formula	system	functional	e²qQ/h of ²⁷Al [MHz]	spin density integrated over the atom's Voronoi cell [electrons]
corundum (Al2O3)	substitutional chlorine on the oxygen site neighboring substitutional germanium on the aluminum site (ClO–GeAl), charge -1, spin 1/2, about C1 symmetry, nucleus: Al with 6 O at 1.87 to 2.06 Å, 2.82 Å from the atom with the most spin	DD-PBE0 on HSE06 geometries	3.10	0.063
w-AlN	substitutional scandium on the aluminum site neighboring a vacant nitrogen site (ScAl–VN), charge +2, spin 1/2, about Cs symmetry, nucleus: Al with 4 N at 1.88 to 1.93 Å, 5.36 Å from the atom with the most spin, mean of 2 alike	DD-PBE0 on HSE06 geometries	3.73	0.004